DFT results

* Si(100)-(2×1), with one NH2 and one H on each dimer, and every NH2 on the same side of the row, recoil ejection of Si(NH2) from the surface, kick along the outward normal to the group Si(NH2) as a whole, which has 3 Si-Si bonds to the surface and whose Si lies 2.25 Å below the highest atom, 1.18 nm² cell at 0 K: r2SCAN meta-GGA mean length of its Si-Si bonds to the surface (before the kick) 2.38 Å, Si-N bond length within the group (before the kick) 1.74 Å, mean N-H bond length within the group (before the kick) 1.02 Å, total Bader charge of the group (before the kick) 0.11 e
* (100)-oriented Si0.5Ge0.5 (2×1 reconstruction, starting termination of one H per dimer atom, subsequent HCl uptake of 0.8 nm⁻²), recoil ejection of SiH2 from the surface, kick along the outward normal to the group SiH2 as a whole, which has 2 Si-Si bonds to the surface and whose Si lies 1.84 Å below the highest atom, 1.22 nm² cell at 0 K: r2SCAN meta-GGA mean length of its Si-Si bonds to the surface (before the kick) 2.35 Å, mean Si-H bond length within the group (before the kick) 1.49 Å, total Bader charge of the group (before the kick) 0.08 e